Simulation summary

[HISS] MgCdZnTe3(010) slab in Imm2, orthorhombic, 4.5 Å film: ionization energy = 6.31 eV
[hybrid DFT (HSE06)] cobalt tellurite(001) slab in Pnma, orthorhombic, 10.5 Å film (remark: not the ground state): ionization energy = 6.54 eV
[r²SCAN+D3(BJ)] SbInSeTe2 in R3m, rhombohedral, freestanding sheet, 2 layers (remark: doubtful): ionization energy = 4.43 eV
[vdW-DF3-opt2] Al2Si2O7 in C2/m, (010) surface, 8.1 Å film: ionization energy = 7.75 eV
[DFT (LDA)] antifluorite magnesium germanide(111) slab, 3.7 Å film: ionization energy = 3.68 eV
[DFT (LDA)] wurtzite GaP in P63mc, (11-20) surface, 7.7 Å film: ionization energy = 5.57 eV; vs measured: GaP (F-43m): ionisation energy 5.86 eV
[rMS-RPBEl] Ga2Al2AsSb3(010) slab in Cm, monoclinic, 6.4 Å film: ionization energy = 4.85 eV
[revTPSS] magnesium sulphide(101) slab in P42/mnm, tetragonal, 10.5 Å film: ionization energy = 6.30 eV